First-principles data

Compound; Symmetry; System; Functional; Remark; Ionization energy [eV]
rhombohedral In₄AlN₂As₃ (112̄0); R3m; t_film = 5.9 Å; BLYP; -; 4.51
rhombohedral Te₂As₂S; R3̄m; two-dimensional crystal, 1 layer thick; r2SCAN+rVV10; -; 4.99
monoclinic W₂S₃Te; P2/m; two-dimensional crystal, 1 layer thick; LDA; doubtful; 5.16
rhombohedral BSe; R3̄m; two-dimensional crystal, 1 layer thick; HSE06+D3(BJ); -; 6.31